Computed values

| Crystal | Symmetry | Case | Functional | Remark | Result |
|---|---|---|---|---|---|
| ceria (CeO2) | Fm-3m, cubic | C_{i} | G0W0@r2SCAN + r2SCAN relaxation energies | r2SCAN misplaces the host's 4f levels; a lower state may be missing; the host's gap may be too narrow; the carriers probably lie mostly on the host's atoms; a doubtful quasiparticle; not converged with the cell's size; not checked against measurements | (+3/+4) CTL above the VBM 2.66 eV |
| zinc-blende GeSi | - | Fe_{i} | HSE | a lower state may be missing; less sure for a partly filled d or f shell; this method missed its lab check | (0/+1) CTL above the VBM 0.66 eV; donor ionization energy (0/+1) 0.44 eV |
| rutile SnO2 | P42/mnm, tetragonal | Mg_{Sn}, energetically preferred configuration in each charge state | HSE | not checked against measurements | (−2/−1) CTL above the VBM 1.20 eV; pressure dependence of the (-1/-2) level above EV, d(ET − EV)/dP 0 meV/GPa; linear pressure coefficient of E_CBM − ε(-1/-2) 55 meV/GPa |
| interstitial Rh atom in amorphous hydrogenated silicon carbonitride, a-SiCN:H, containing 39 at.% H | - | mean over the most stable site of each cell | r²SCAN | not checked against measurements; the glass is a bond-switching model; inside a band | (+2/+3) CTL above the VBM -0.62 eV; (+1/+2) CTL above the VBM -0.50 eV |
| MgO | Fm-3m | Ag on Mg's site, in its lowest form at each charge | HSE | not checked against measurements | (0/+1) CTL above the VBM 1.65 eV; pressure dependence of the (+1/0) level above EV, d(ET − EV)/dP 13 meV/GPa; linear pressure coefficient of E_CBM − ε(+1/0) 52 meV/GPa |
| added Ru atom in a-Zr2Al2O7 | - | mean over the most stable site of each cell | DD-PBE0 on r2SCAN geometries | not checked against measurements; a learned potential made the glass | (+3/+4) CTL above the VBM 2.09 eV; (+2/+3) CTL above the VBM 2.91 eV; (0/+2) CTL above the VBM 3.79 eV; acceptor ionization energy (−1/0) 5.03 eV |
| α-Al2O3 | R-3c, rhombohedral | N_{O}, energetically preferred configuration in each charge state | r²SCAN | not checked against measurements | acceptor ionization energy (−1/0) 2.22 eV; pressure dependence of the (0/-1) level above EV, d(ET − EV)/dP 5 meV/GPa; linear pressure coefficient of E_CBM − ε(0/-1) 44 meV/GPa |
| monoclinic InAl7N8 | Cm, monoclinic | H_{i}, chemically ordered alloy | HSE | a lower state may be missing; the host's gap may be too narrow | (−1/+1) CTL above the VBM 3.20 eV; (−1/+1) CTL below the CBM 1.35 eV |
| Ge on Mo's site in free-standing monolayer 2H-MoS2 | - | - | r2SCAN+rVV10 | such values missed their lab check | (0/+1) CTL above the VBM 0.08 eV; donor ionization energy (0/+1) 1.69 eV; ε(+1/0) − E_vac -6.08 eV; acceptor ionization energy (−1/0) 0.94 eV; (−1/0) CTL below the CBM 0.83 eV; ε(0/-1) − E_vac -5.22 eV |
| (OH)_Se in free-standing monolayer InSe | - | - | rev-vdW-DF2 | such values missed their lab check | (0/+1) CTL above the VBM 0.99 eV; donor ionization energy (0/+1) 0.47 eV; ε(+1/0) − E_vac -5.17 eV; acceptor ionization energy (−1/0) 1.69 eV; (−1/0) CTL below the CBM -0.23 eV; ε(0/-1) − E_vac -4.47 eV |
| monoclinic Ga2O3 | - | Ag_{Ga}, energetically preferred configuration in each charge state | r²SCAN | not checked against measurements | (0/+1) CTL above the VBM 0.49 eV; pressure dependence of the (+1/0) level above EV, d(ET − EV)/dP 15 meV/GPa; linear pressure coefficient of E_CBM − ε(+1/0) 30 meV/GPa |
| free-standing GaSe monolayer with an Al adatom | - | - | HSE | such values missed their lab check | (−1/+1) CTL above the VBM 2.19 eV; (−1/+1) CTL below the CBM 0.65 eV; ε(+1/-1) − E_vac -4.12 eV |
| h-BN | P63/mmc, hexagonal | Co_{B} | r2SCAN+rVV10 with HSE06 band edges | less sure for a partly filled d or f shell; the host's gap may be too narrow; this method missed its lab check | (0/+1) CTL above the VBM 1.59 eV; donor ionization energy (0/+1) 3.92 eV; acceptor ionization energy (−1/0) 2.93 eV; (−1/0) CTL below the CBM 2.58 eV; (−2/−1) CTL above the VBM 5.18 eV; (−2/−1) CTL below the CBM 0.33 eV |
| amorphous InGaZnO4 (quenching rate = 270 K/ps) with one O atom replaced by N | - | O site, original bond lengths 1.88 Å (Ga), 2.08 Å (In), 2.28 Å (Zn), 2.36 Å (In) | HSE | a learned potential made the glass; not checked against measurements, and a related check on crystals missed; one site in one model; includes a lasting rearrangement of the glass | (−1/+1) CTL above the VBM 1.41 eV |
| zincite (ZnO) | - | Sb_{Zn}, energetically preferred configuration in each charge state | DD-r2SCAN | not checked against measurements | (+1/+3) CTL above the VBM 1.99 eV; pressure dependence of the (+3/+1) level above EV, d(ET − EV)/dP -25 meV/GPa; linear pressure coefficient of E_CBM − ε(+3/+1) 40 meV/GPa |
| alpha-quartz GeO2 | P3121, trigonal | Zn_{Ge} | DD-RSH-CAM | the host's gap may be too wide | (−2/−1) CTL above the VBM 5.07 eV; (−2/−1) CTL below the CBM 3.60 eV |
| 3C-SiC | - | C_{i}, energetically preferred configuration in each charge state | DD-r2SCAN | not checked against measurements | (+1/+2) CTL above the VBM 1.11 eV; pressure dependence of the (+2/+1) level above EV, d(ET − EV)/dP 4 meV/GPa; linear pressure coefficient of E_CBM − ε(+2/+1) -6 meV/GPa |
| monoclinic ZrO2 | P21/c, monoclinic | Nb_{Zr}, energetically preferred configuration in each charge state | DD-r2SCAN | not checked against measurements | (0/+1) CTL above the VBM 4.17 eV; pressure dependence of the (+1/0) level above EV, d(ET − EV)/dP 21 meV/GPa; linear pressure coefficient of E_CBM − ε(+1/0) -19 meV/GPa |
| cubic Dy2O3 | Ia-3, cubic | Ta_{Dy}, Wyckoff 24d, CN = 6 (O), d_avg = 2.28 Å | DD-RSH-CAM | spin-orbit coupling matters here, and is left out; less sure for a partly filled d or f shell; a charge may not be stable; the host's gap may be too wide | (+1/+2) CTL above the VBM 5.57 eV; (+1/+2) CTL below the CBM 1.17 eV; (0/+1) CTL above the VBM 5.76 eV; donor ionization energy (0/+1) 0.97 eV |
| Sn-site S in free-standing 1T-SnS2 single layer | - | - | r2SCAN+rVV10 | such values missed their lab check | acceptor ionization energy (−1/0) 2.04 eV; (−1/0) CTL below the CBM -0.08 eV; ε(0/-1) − E_vac -5.08 eV; (−2/−1) CTL above the VBM 2.56 eV; (−2/−1) CTL below the CBM -0.61 eV; ε(-1/-2) − E_vac -4.55 eV |
| normal spinel MgAl2O4 | - | Cr_{i} | r2SCAN with HSE06 band edges | a lower state may be missing; less sure for a partly filled d or f shell; the host's gap may be too narrow | (+1/+2) CTL above the VBM 5.12 eV; (+1/+2) CTL below the CBM 2.07 eV; (0/+1) CTL above the VBM 6.46 eV; donor ionization energy (0/+1) 0.72 eV |
| monoclinic As2Se3 | P21/c | interstitial Al | r2SCAN+rVV10 with HSE06 band edges | a lower state may be missing | (+1/+3) CTL above the VBM 0.70 eV; (+1/+3) CTL below the CBM 1.29 eV |
| cubic AlSb | - | C_{Sb} | DD-RSH-CAM + a hydrogenic model with r2SCAN's band mass | spin-orbit coupling matters here, and is left out; this method missed its lab check | acceptor ionization energy (−1/0) 0.06 eV; (−1/0) CTL below the CBM 1.74 eV |
| wurtzite GaN | P63mc, hexagonal | V_{Ga}, μ_tot(q = -2) = 1 μB, μ_tot(q = -3) = 0 μB | DD-r2SCAN | - | (−3/−2) CTL above the VBM 2.50 eV; (−3/−2) CTL below the CBM 1.19 eV |
| monoclinic HfZrO4 | P21, monoclinic | Ta_{Zr}, chemically ordered alloy | G0W0@r2SCAN + r2SCAN relaxation energies | spin-orbit coupling matters here, and is left out; less sure for a partly filled d or f shell; the host's gap may be too narrow; not converged with the cell's size; not checked against measurements | (0/+1) CTL above the VBM 4.80 eV |
| rhombohedral BaTiO3 | R3m, rhombohedral | Cl_{i} | DD-RSH-CAM | a lower state may be missing; the guest may have taken a host atom's site; this method missed its lab check | (−1/+1) CTL above the VBM 3.50 eV; (−1/+1) CTL below the CBM 1.80 eV |
| alpha-quartz SiO2 | - | Pb_{Si}, μ_tot(q = -1) = 1 μB, μ_tot(q = -2) = 0 μB | r²SCAN | this method missed its lab check | (−2/−1) CTL above the VBM 4.16 eV; (−2/−1) CTL below the CBM 2.45 eV |
| beta-Si3N4 | - | Ta_{Si} | r2SCAN with HSE06 band edges | spin-orbit coupling matters here, and is left out; less sure for a partly filled d or f shell; the host's gap may be too narrow; this method missed its lab check | (0/+1) CTL above the VBM 3.19 eV; donor ionization energy (0/+1) 2.58 eV; acceptor ionization energy (−1/0) 4.37 eV; (−1/0) CTL below the CBM 1.40 eV |
| B-Ta2O5 | - | K_{Ta} | DD-RSH-CAM | - | (−1/+1) CTL above the VBM 2.33 eV; (−1/+1) CTL below the CBM 3.32 eV |
| single Sn atom adsorbed on a suspended 2H-WS2 monolayer | - | - | r2SCAN+rVV10 + SOC | such values missed their lab check | (+1/+2) CTL above the VBM -0.57 eV; (+1/+2) CTL below the CBM 2.28 eV; ε(+2/+1) − E_vac -6.29 eV; (0/+1) CTL above the VBM 0.63 eV; donor ionization energy (0/+1) 1.08 eV; ε(+1/0) − E_vac -5.10 eV |
| oxygen atom replacing tin in a free-standing SnO monolayer | - | - | r2SCAN+rVV10 | the same atoms are lower as another defect; such values missed their lab check | (0/+1) CTL above the VBM -0.06 eV; donor ionization energy (0/+1) 3.48 eV; ε(+1/0) − E_vac -5.92 eV; acceptor ionization energy (−1/0) 1.10 eV; (−1/0) CTL below the CBM 2.31 eV; ε(0/-1) − E_vac -4.75 eV |
| an adatom of F on free-standing monolayer 1T-ZrSe2 | - | - | r2SCAN+rVV10 + SOC | a shallow level, mostly set by the cell's size; depends on the cell's size; such values missed their lab check | acceptor ionization energy (−1/0) 0.15 eV; (−1/0) CTL below the CBM 0.54 eV; ε(0/-1) − E_vac -5.68 eV |